DFT results

a missing Si atom close to the Si4O5N2/Si(001) heterointerface (3.4 Å into the Si from interface 1, at a site bonded to 4 Si) was studied in HSE06 (remark: one site in one model; the defect moves or rebonds away from this site; this method missed its lab check), where its isotropic Si-29 hyperfine coupling constant of the atom with the largest spin density, charge state -3 equals -664.2 MHz.